Calculated properties

[DFT (r2SCAN)] Pb2VO2F5 [P-1, No. 2]: highest infrared-active longitudinal optical mode frequency = 953 cm⁻¹
[DFT (r2SCAN)] Li2O [Fm-3m, No. 225]: highest infrared-active longitudinal optical mode frequency = 734 cm⁻¹
[DFT (r2SCAN)] ErBi2O4Br [P4/mmm]: highest infrared-active longitudinal optical mode frequency = 546 cm⁻¹
[DFT (r2SCAN)] Y2HfO5 [C2/c, No. 15]: highest infrared-active longitudinal optical mode frequency = 708 cm⁻¹
[r2SCAN and r2SCAN+rVV10] Lu(OH)2Cl [Pnma, No. 62]: highest infrared-active longitudinal optical mode frequency = 3709 cm⁻¹
[r2SCAN+U and HSE06] CrNbF6 [P-1, No. 2]: highest infrared-active longitudinal optical mode frequency = 684 cm⁻¹
[DFT (r2SCAN)] Ca4GeN4 [P-1, No. 2]: highest infrared-active longitudinal optical mode frequency = 692 cm⁻¹
[DFT (r2SCAN)] ordered Sn0.25Ge0.75O2 [Immm, No. 71]: highest infrared-active longitudinal optical mode frequency = 815 cm⁻¹
[DFT (r2SCAN)] Ba3SiO5 [I4/mcm, No. 140]: highest infrared-active longitudinal optical mode frequency = 953 cm⁻¹
[DFT (r2SCAN)] Zn4P6N12Se [I-43m, No. 217]: highest infrared-active longitudinal optical mode frequency = 1147 cm⁻¹
[DFT (r2SCAN)] KCd4P3 [R-3m, No. 166]: highest infrared-active longitudinal optical mode frequency = 295 cm⁻¹
[DFT (r2SCAN)] Tl4CdV5O15Cl [P4, No. 75]: highest infrared-active longitudinal optical mode frequency = 1055 cm⁻¹